reaction Al(CH3)2Cl* → Al(CH3)2* + Cl* on Al-terminated RuAl(100) precovered with 2.5 acac per nm², 1.61 nm² cell, acac: acetylacetonate | rev-vdW-DF2 (remark: this method missed its lab check on clean surfaces' barriers; the saddle has no imaginary mode on a rigid slab) | E_a from the adsorbed reactant: 1.07 eV
rock salt ZnS with Mg on 33.3% of the cation sites, stress-free, one quasi-random Zn32Mg16S48 cell | HSE06 on r2SCAN+rVV10 geometries (remark: the same calculation in r2SCAN+rVV10 missed its lab check) | total energy difference with respect to the wurtzite phase: 408.5 meV per formula unit
a-In-Ga-O (cation ratio In:Ga = 1:5), O atom (bonded to 3 In and 1 Ga; 3.71 Å from the defect) at an O vacancy with one H 2.8 Å away (charge -1; as H on metal; the missing O was bonded to 3 Ga; the metals nearest to the vacant site are Ga at 1.5 Å, Ga at 1.7 Å, Ga at 2.2 Å, Ga at 3.2 Å and Ga at 3.3 Å) | DFT-r2SCAN (remark: such values missed their lab check; a learned potential made the glass; metals trap two of the electrons, and in HSE06 such forms are almost never as stable as charge +1) | ¹⁷O quadrupolar coupling constant C_Q: 3.06 MHz | η_Q: 0.78
β-MoSi2 (P6_222), Au_i | DFT-HSE06 (remark: a lower state may be missing; a further charge may be stable; this method missed its lab check) | most positive stable charge state: 1 e | lowest thermodynamically stable charge state: -1 e
4H-SiC (P63mc), Al on Si's site next to Si on C's site, on the quasi-cubic site of C and the quasi-cubic site of Si, net spin 1 μB at charge 0 and 0 μB at charge -1 | DFT-HSE06 (remark: the pair isn't bound at some charges) | acceptor ionization energy (−1/0): 1.44 eV | (−1/0) CTL below the CBM: 1.70 eV
amorphous In2O3, O atom (bonded to 4 In; 3.66 Å from the defect) at interstitial H (charge -1; as a hydroxyl; nearest metals In at 2.3 Å, In at 2.7 Å, In at 2.7 Å, In at 2.8 Å and In at 3.1 Å) | DFT-r2SCAN (remark: not checked against measurements; a learned potential made the glass; it may ionize in a larger cell; metals trap two of the electrons, and in HSE06 such forms are almost never as stable as charge +1; includes a lasting rearrangement of the glass; without the cell's charged background, about 0.2 eV higher per unit of positive charge; with the core hole its sign may differ) | initial-state contribution to the O 1s binding energy shift from the average over O atoms in the defect-free film: -0.49 eV | O 1s binding energy shift in the initial-state approximation, relative to the same atom without the defect: -0.05 eV
first intermediate in the cleavage of the Hf–O bond of the HfO2 cluster model Hf(OH)3-OHf(OH)3 by H3PO4 in aqueous solution, 4 further explicit waters, etchant at 1 mol/L, a path on which the metal first binds the new group; at this point: with the bond whole and a new group other than water on the metal | B3LYP-D4/C-PCM | Hf(central)–O(leaving) bond length: 2.168 angstrom
reaction RhCl(CO)2* → RhCl(CO)* + CO* on Si-terminated MnP-type RhSi(011) (axes b < a < c) precovered with 20.2 Rh per nm², 1.58 nm² cell | optB88-vdW//rev-vdW-DF2 (remark: the same calculation in rev-vdW-DF2 missed its lab check on clean surfaces' barriers; the surface itself rearranges) | apparent activation energy relative to the gas-phase reactant: -4.71 eV
MoN (Pnma), Ar trapped at a vacancy of N | DFT-r2SCAN (remark: not checked against measurements; the small cell strains the interstitial, raising its energy) | log10 of the vacancy concentration per host atom required to trap 50% of the Ar at 100 °C: -55.0 | log10 of the vacancy concentration per host atom required to trap 50% of the Ar at 400 °C: -30.5 | log10 of the vacancy concentration per host atom required to trap 50% of the Ar at 800 °C: -19.1
tetragonal AlInP2 (P-4m2), Sr_In | DFT-r2SCAN | number of unpaired electrons (q = 0): 1 | number of unpaired electrons (q = -1): 0.0
amorphous Ta2O5 with 4.7 OH per nm², reaction O-H* + O-Ta(NMe2)4* → (O)2Ta(NMe2)3* + HNMe2 (later ligand exchange; following O-H* + Ta(NMe2)5 → O-Ta(NMe2)4* + HNMe2; the grafted Ta is bonded to one O and one OH of the surface), 1.27 nm² cell | r2SCAN+rVV10 (remark: one patch of a glass that a learned potential made) | zero-point vibrational correction to E_a, from the start of the path: -0.02 eV | change in the reaction energy on including ZPE, with the products fully separated: -0.02 eV
clean surface of Al2O3 in the amorphous phase, N atom (bonded to 3 H, and to Al of the surface) of intact adsorbed NH3, coverage 0.90 per nm² | HSE06 ΔSCF on r2SCAN+rVV10 geometries (remark: not checked against measurements; one small patch, and a learned potential made the glass) | N 1s CLS relative to N coordinated to 3 H in an isolated NH3 molecule: 2.25 eV
sphalerite-type GaN with Zn and W occupying 25% and 8.33% of the cation sublattice, respectively, stress-free, one quasi-random Ga32Zn12W4N48 cell | r2SCAN+rVV10 (remark: not checked against measurements) | total energy difference with respect to the wurtzite phase: -41.7 meV per formula unit
H-terminated Ge(100)-(2×1), one H per dimer atom, etch step (*Ge)2GeF2 + F(g) → (*Ge)GeF3 + *Ge• (F• breaking the Ge-Ge back bond; once the site has reacted with 1 HF), 1.28 nm² cell | HSE06-D3(BJ)//r2SCAN+rVV10 (remark: this method missed its lab check on barriers; a barrierless path may exist; its electronic state is in doubt; semilocal DFT tends to lower or remove radicals' barriers; the saddle covers only part of the step; the saddle may be that of another motion) | E_a from the initial state of the path: 0.25 eV | transition state energy with respect to the separated reactants: -2.23 eV | E_a,rev: 0.72 eV
HCOO on acac-precovered Rh(111) (1.9 acac/nm²), 1.57 nm² cell, acac: acetylacetonate | RPBE//rev-vdW-DF2 (remark: the same calculation in rev-vdW-DF2 missed its lab check on clean surfaces) | formation energy referenced to gas-phase H2O, CH4 and H2: 2.26 eV
elementary step cyclo[CH(SiI3)CHCHCHCH]* → cyclo[CH(SiI2)CHCHCHCH]* + I* on ZrSi2(021) with Si termination (lattice setting c < a < b) | r2SCAN+rVV10//rev-vdW-DF2 (remark: not checked against measurements) | reaction energy with each species adsorbed separately: -1.03 eV
shorted FeCAP made of (001)-oriented Pca21 Hf0.5Zr0.5O2 and (111)-oriented, hafnium-terminated HfN electrodes, 8 cation planes thick, ordered alloy, rock-salt HfN strained to fit the film, abrupt single-domain model, polarization counted from cubic fluorite, polarized from bottom to top, with one O moved from the film's outermost layer into the electrode at the top interface, one per 79 Å², neutral cell | spin-polarized r2SCAN+rVV10 on geometries relaxed without spin (remark: the same calculation in r2SCAN+rVV10 missed its lab check; the electrode is strained by up to 5.3%; the film became distorted at an interface) | energy to transfer that O atom into the electrode: 6.52 eV
gas-phase ion-pair formation e⁻ + MoCpMe2 → MoMe2⁺ + Cp⁻ + e⁻ | CCSD(T)//ωB97X-D3(BJ) (remark: not checked against measurements; a ground state's spin is unsure) | thermodynamic threshold energy at 0 K: 9.15 eV
P vacancy with added F near the interface of pseudomorphic In0.5Ga0.5As on InP(001), 2.3 Å into the InP from interface 1 | DFT-HSE06 (remark: one site in one model; this method missed its lab check) | isotropic HFCC (115In) of the atom with the largest spin population, charge state +1: 2726.8 MHz
solid Y(C5H4SiMe3)3 (C5H4SiMe3 has SMILES C[Si](C)(C)c1cc[cH-]c1), molecular crystal, space group Pbca, 8 formula units per primitive cell | r2SCAN-D4//rev-vdW-DF2 (remark: the same calculation in rev-vdW-DF2 missed its lab check on differences between like compounds) | static energy of sublimation ΔE_sub, phonons and molecular vibrations excluded: 132.7 kJ mol⁻¹ | heat of sublimation at 298 K (approximated as static energy − 2RT): 127.7 kJ mol⁻¹ | dispersion component (D4) of the static energy of sublimation: 96.6 kJ mol⁻¹
CuI on η2-CuAl(001), Al/Cu termination, axes chosen so that b < c < a | optB88-vdW//rev-vdW-DF2 (remark: the same calculation in rev-vdW-DF2 missed its lab check) | adsorption energy (negative values indicate binding): -3.33 eV | E_f [reference phases: Cu(s), HI(g), H2(g)]: -1.74 eV
the aqueous cleavage of the Nb-N bond of NbO(OH)2-NHNbO(OH)2 (a cluster model of the oxidised surface of a nitride of Nb) by water, 3 further explicit waters, in pure water, hydrolysis | r2SCAN-D4/SMD//B3LYP-D4 (remark: this method missed its lab check; includes the metal's uptake of water; the metal may hold too few waters; forms with a further bridge, which can be much lower, were left out) | ΔG(separated reactants → reactant complex) at 25 °C: -80.8 kJ mol⁻¹ | G(TS) − ΣG(isolated reactants) for Nb–N bond cleavage at 25 °C: -52.2 kJ mol⁻¹ | relative Gibbs energy of the post-reaction complex (25 °C, separated reactants as zero): -131.4 kJ mol⁻¹
a-Na2Si2O5, one H2 molecule, at one cell's lowest site, centred 2.57 Å from the nearest atom of the undisturbed glass, closest contact H to Na 2.51 Å, at rest | r2SCAN+rVV10 (remark: a learned potential made the glass) | total Bader charge of the molecule: -0.01 e | separation of the bonded atoms in the molecule: 0.751 angstrom | largest single-atom displacement of the glass network: 0.04 angstrom | E_strain (glass): 0.00 eV
clean W(110), S atom (bonded to 4 W of the surface) of reacted SF4 (split into S (on W) and 4 × F (on W)), coverage 0.88 per nm² | r2SCAN ΔSCF on r2SCAN+rVV10 geometries (remark: its lab check passed, but had no case like this; other products may be lower) | BE(S 2p3/2) relative to the Fermi edge with single-line experimental calibration: 161.90 eV
gas-phase silylation W((CH3)3CN)2(N(CH3)2)2 + Si2H6 → W((CH3)3CN)2(N(CH3)2)(SiH3) + SiH3N(CH3)2 | PBE0-D3(BJ)//ωB97X-D3(BJ) (remark: not checked against measurements) | 298 K activation enthalpy for the singlet channel measured from the separated-reactant asymptote: 64.4 kJ mol⁻¹
amorphous Ga2O3, Ga atom (neighbours O at 1.86, 1.89, 1.93, 2.00 and 2.01 Å; nearest metal Ga at 2.76 Å; 3.6 Å from the defect) at an O vacancy (charge +2; the missing O was bonded to 3 Ga; nearest metals Ga at 1.6 Å, Ga at 2.0 Å, Ga at 2.1 Å, Ga at 3.6 Å and Ga at 3.6 Å) | r2SCAN ΔSCF (remark: not checked against measurements; a learned potential made the glass; includes a lasting rearrangement of the glass; without the cell's charged background, about 0.2 eV higher per unit of positive charge) | Ga 2p chemical shift in binding energy, referenced to the average of all Ga sites in the defect-free film: 0.14 eV
P42/nmc tetragonal Hf0.75Zr0.25O2, Ga on 6.25% of cation sites, compensating O vacancies on 1.56% of O sites, stress-free, one quasi-random Hf23Zr7Ga2O63 cell | r2SCAN+rVV10 (remark: the tetragonal cell is distorted, and is tetragonal only on average) | mean interatomic distance from O to its bonded neighbors: 2.116 angstrom
reaction ZrHCpCl2* + H* → ZrCpCl2* + H2* on Al-terminated D023-ZrAl3(110) | harmonic transition-state theory on optB88-vdW//rev-vdW-DF2 (remark: the same calculation in rev-vdW-DF2 missed its lab check on barriers) | log10 of the reverse rate constant in s⁻¹ at 300 °C, per site at unit coverages: 3.0
monoclinic ZnGaInO4 (P2/m), V_Zn–Sn_In pair, with its cations ordered, on the In site with 6 O neighbours at a mean 2.19 Å, net spin 1 μB at charge 0 and 0 μB at charge -1 | DFT-r2SCAN (remark: one charge is never the lowest (negative U); from an extrapolated curve; such values missed their lab check) | energy released on relaxing charge state 0 from the equilibrium geometry of charge state -1 to its own: 0.38 eV | Huang-Rhys parameter for charge state 0, from the relaxed geometry of charge state -1: 8.2
clean Mo(110), one impact of a neutral 75 eV Ar atom, incident along the normal, on a line that passes 0.87 Å from Mo at the top and 0.84 Å from Mo 2.1 Å below the top, slab at 0 K, depths below the host's highest atom, negative above it | r2SCAN molecular dynamics (remark: one trajectory, not a mean) | projectile depth d(t = 23.5 fs): -0.45 angstrom | projectile depth d(t = 41 fs): 0.33 angstrom | projectile depth d(t = 99.6 fs): 0.06 angstrom | projectile depth d(t = 159.3 fs): -1.85 angstrom | projectile depth d(t = 197.3 fs): -3.12 angstrom
freestanding anatase-phase (I41/amd) TiO2 nanosheet with (101) faces and 6 cation layers, 2×1 cell, bare, doped with 1 Si for Ti per 39 Å² cell, dopants in the middle layers | r2SCAN+rVV10 (remark: not checked against measurements) | mean doping-induced bond-vector change in cation layer 1 from the surface, averaged over both faces: 0.01 angstrom | mean doping-induced bond-vector change in cation layer 2 from the surface, averaged over both faces: 0.04 angstrom | mean doping-induced bond-vector change in cation layer 3 from the surface, averaged over both faces: 0.08 angstrom
polar orthorhombic (Pca21) ZrO2 with Ba on 3.12% of the cation sites and W on 3.12% of the cation sites, stress-free, one quasi-random Zr30BaWO64 cell, uniform polarization reversal with oxygen crossing the cation planes, through Pbcm | DFT-r2SCAN (remark: the same calculation in r2SCAN+rVV10 missed its lab check; real films switch at far lower fields) | ideal coercive field from the steepest point of the switching energy profile, forward: 14.5 MV/cm | ideal coercive field from the steepest point of the switching energy profile, backward: 13.8 MV/cm